DFT results

crystal  case  theory  remark  result
near-interfacial V_Si center in a HfSiO4-on-Si(001) stack  4.6 Å into the Si from interface 1, the upper (001) face of Si against HfSiO4, at a site bonded to 4 Si  TASK  one site in one model; one charge is only metastable; a nearby site is lower; a lower state of another sort isn't counted; not converged with the cell's size; the same calculation in HSE06 missed its lab check  Fermi energy relative to the Si VBM at which charge states +2 and +1 are equally stable -0.37 eV; Fermi energy relative to the Si VBM at which charge states +1 and 0 are equally stable -0.19 eV
O vacancy near the Si4O5N2-on-Si(001) interface after N addition to the defect  0.3 Å into the amorphous Si4O5N2 from interface 1  DFT-r2SCAN  one site in one model; one charge is only metastable; the same calculation in HSE06 missed its lab check  Fermi energy relative to the Si VBM at which charge states +1 and 0 are equally stable -0.32 eV
As on Si's site near the interface of SiO2 on Si(001) (model 3)  1.6 Å into the amorphous SiO2 from interface 2, at a site bonded to 4 O  DFT-r2SCAN  one site in one model; the same calculation in HSE06 missed its lab check  Fermi energy relative to the Si VBM at which charge states 0 and -1 are equally stable 0.66 eV
Si vacancy with added 2 H near the interface of Si3N4 on Si(001)  1.2 Å into the Si from interface 1  TASK  one site in one model; one charge is only metastable; the same calculation in HSE06 missed its lab check  Fermi energy relative to the Si VBM at which charge states -1 and -2 are equally stable 1.40 eV